First-principles data

* Rb₂Zn₂AsP in P6̄m2, No. 187: r²SCAN+rVV10 shifted to the HSE06 gap n(0) 2.69, high-frequency dielectric constant ε_∞ 7.23, n at 589 nm 3.11, birefringence in the long-wavelength limit 0.728, birefringence at 589 nm 1.115, absorption threshold for vertical transitions at α = 1 μm⁻¹ 1.24 eV